Within r2SCAN+U, MnTaO4 in No. 2 is found to have a first moment of the normalized manganese partial phonon density of states of 272 cm^-1, a first moment of the normalized tantalum partial phonon density of states of 174 cm^-1 and a first moment of the normalized oxygen partial phonon density of states of 461 cm^-1.

Within r2SCAN meta-GGA, YSb3O9 in No. 11 is found to have a first moment of the normalized yttrium partial phonon density of states of 186 cm^-1, a first moment of the normalized antimony partial phonon density of states of 242 cm^-1 and a first moment of the normalized oxygen partial phonon density of states of 466 cm^-1.

Within r2SCAN meta-GGA, Mg2B2O5 in P-1 is found to have a first moment of the normalized magnesium partial phonon density of states of 327 cm^-1, a first moment of the normalized boron partial phonon density of states of 911 cm^-1 and a first moment of the normalized oxygen partial phonon density of states of 530 cm^-1.

Within r2SCAN meta-GGA, Fe6GeSi in No. 123 is found to have a first moment of the normalized iron partial phonon density of states of 211 cm^-1, a first moment of the normalized germanium partial phonon density of states of 183 cm^-1 and a first moment of the normalized silicon partial phonon density of states of 287 cm^-1.

Within r2SCAN meta-GGA, Th2N2Se in No. 164 is found to have a first moment of the normalized thorium partial phonon density of states of 123 cm^-1, a first moment of the normalized nitrogen partial phonon density of states of 433 cm^-1 and a first moment of the normalized selenium partial phonon density of states of 136 cm^-1.

SrZnVF6 in No. 149 was studied in r2SCAN+U, where its first moment of the normalized strontium partial phonon density of states equals 137 cm^-1, its first moment of the normalized zinc partial phonon density of states equals 190 cm^-1, its first moment of the normalized vanadium partial phonon density of states equals 265 cm^-1 and its first moment of the normalized fluorine partial phonon density of states equals 272 cm^-1.

Within r2SCAN meta-GGA, LaYS3 in No. 62 is found to have a first moment of the normalized lanthanum partial phonon density of states of 115 cm^-1, a first moment of the normalized yttrium partial phonon density of states of 140 cm^-1 and a first moment of the normalized sulfur partial phonon density of states of 221 cm^-1.

Sr3P2S8 in No. 167 was studied in r2SCAN+rVV10, where its first moment of the normalized strontium partial phonon density of states equals 107 cm^-1, its first moment of the normalized phosphorus partial phonon density of states equals 411 cm^-1 and its first moment of the normalized sulfur partial phonon density of states equals 239 cm^-1.

Within r2SCAN+U+rVV10, Mn3In2F8 in C2/m is found to have a first moment of the normalized manganese partial phonon density of states of 199 cm^-1, a first moment of the normalized indium partial phonon density of states of 74 cm^-1 and a first moment of the normalized fluorine partial phonon density of states of 243 cm^-1.

Within r2SCAN+rVV10, SrCaAs2 in No. 189 is found to have a first moment of the normalized strontium partial phonon density of states of 121 cm^-1, a first moment of the normalized calcium partial phonon density of states of 174 cm^-1 and a first moment of the normalized arsenic partial phonon density of states of 138 cm^-1.

Within r2SCAN meta-GGA, BaRuOF4 in No. 57 is found to have a first moment of the normalized barium partial phonon density of states of 91 cm^-1, a first moment of the normalized ruthenium partial phonon density of states of 268 cm^-1, a first moment of the normalized oxygen partial phonon density of states of 451 cm^-1 and a first moment of the normalized fluorine partial phonon density of states of 283 cm^-1.

AgB2S4O16 in No. 2 was studied in r2SCAN meta-GGA, where its first moment of the normalized silver partial phonon density of states equals 136 cm^-1, its first moment of the normalized boron partial phonon density of states equals 814 cm^-1, its first moment of the normalized sulfur partial phonon density of states equals 678 cm^-1 and its first moment of the normalized oxygen partial phonon density of states equals 542 cm^-1.

PbZrO3 in No. 148 was studied in r2SCAN+rVV10, where its first moment of the normalized lead partial phonon density of states equals 88 cm^-1, its first moment of the normalized zirconium partial phonon density of states equals 219 cm^-1 and its first moment of the normalized oxygen partial phonon density of states equals 387 cm^-1.

Tb2Cu(SO4)2(OH)4 in No. 14 was studied in r2SCAN meta-GGA, where its first moment of the normalized terbium partial phonon density of states equals 136 cm^-1, its first moment of the normalized copper partial phonon density of states equals 209 cm^-1, its first moment of the normalized hydrogen partial phonon density of states equals 1681 cm^-1, its first moment of the normalized sulfur partial phonon density of states equals 688 cm^-1 and its first moment of the normalized oxygen partial phonon density of states equals 489 cm^-1.

Within r2SCAN meta-GGA, double perovskite La2ZnTiO6 is found to have a first moment of the normalized lanthanum partial phonon density of states of 126 cm^-1, a first moment of the normalized zinc partial phonon density of states of 177 cm^-1, a first moment of the normalized titanium partial phonon density of states of 316 cm^-1 and a first moment of the normalized oxygen partial phonon density of states of 382 cm^-1.

C2H3KS3 in No. 14 was studied in r2SCAN+rVV10, where its first moment of the normalized potassium partial phonon density of states equals 109 cm^-1, its first moment of the normalized carbon partial phonon density of states equals 669 cm^-1, its first moment of the normalized hydrogen partial phonon density of states equals 1594 cm^-1 and its first moment of the normalized sulfur partial phonon density of states equals 249 cm^-1.

RbNa2BO3 in No. 59 was studied in r2SCAN meta-GGA, where its first moment of the normalized rubidium partial phonon density of states equals 87 cm^-1, its first moment of the normalized sodium partial phonon density of states equals 216 cm^-1, its first moment of the normalized boron partial phonon density of states equals 885 cm^-1 and its first moment of the normalized oxygen partial phonon density of states equals 429 cm^-1.

Ca3BiP in No. 62 was studied in r2SCAN+rVV10, where its first moment of the normalized calcium partial phonon density of states equals 157 cm^-1, its first moment of the normalized bismuth partial phonon density of states equals 61 cm^-1 and its first moment of the normalized phosphorus partial phonon density of states equals 245 cm^-1.

Within r2SCAN meta-GGA, LaCrO4F in C2/m is found to have a first moment of the normalized lanthanum partial phonon density of states of 133 cm^-1, a first moment of the normalized chromium partial phonon density of states of 455 cm^-1, a first moment of the normalized oxygen partial phonon density of states of 420 cm^-1 and a first moment of the normalized fluorine partial phonon density of states of 237 cm^-1.

Within r2SCAN+rVV10, alpha-SnS in Pnma is found to have a first moment of the normalized tin partial phonon density of states of 93 cm^-1 and a first moment of the normalized sulfur partial phonon density of states of 202 cm^-1.

Within r2SCAN meta-GGA, NiCr5S8 in No. 10 is found to have a first moment of the normalized nickel partial phonon density of states of 139 cm^-1, a first moment of the normalized chromium partial phonon density of states of 221 cm^-1 and a first moment of the normalized sulfur partial phonon density of states of 263 cm^-1.

K2NiF4-type Ca2SiO4 in No. 139 was studied in r2SCAN meta-GGA, where its first moment of the normalized calcium partial phonon density of states equals 239 cm^-1, its first moment of the normalized silicon partial phonon density of states equals 487 cm^-1 and its first moment of the normalized oxygen partial phonon density of states equals 465 cm^-1.

CaCuO2 in No. 123 was studied in r2SCAN meta-GGA, where its DOS-weighted average phonon frequency ωav equals 293 cm^-1, its Debye temp. (from avg. phonon frequency) equals 563 K, its widest phononic band gap equals 0 cm^-1, its phonon zero-point energy EZP equals 54.6 meV atom⁻¹ and its specific isochoric heat capacity cv at T = 298 K equals 0.612 kJ/(kg K).

Na2PdC2 in P-3m1 was studied in r2SCAN meta-GGA, where its first moment of the normalized sodium partial phonon density of states equals 155 cm^-1, its first moment of the normalized palladium partial phonon density of states equals 130 cm^-1 and its first moment of the normalized carbon partial phonon density of states equals 620 cm^-1.